Computed values

Within r2SCAN+rVV10, a neutral P atom on C's site in H-saturated diamond(110) (1.07 nm² cell) (remark: this method missed its lab check; a carrier lies partly on the slab's underside; its electronic state is in doubt) is found to have a segregation energy from the fifth atomic layer to the top atomic layer (negative if favourable) of -1.82 eV, a segregation energy from the fifth atomic layer to the second atomic layer (negative if favourable) of -0.52 eV, a segregation energy from the fifth atomic layer to the third atomic layer (negative if favourable) of -0.14 eV, a segregation energy from the fifth atomic layer to the fourth atomic layer (negative if favourable) of -0.03 eV and a segregation energy from the fifth atomic layer to the top atomic layer, with that site's H gone to the gas as ½ H2 (negative if favourable) of -3.19 eV.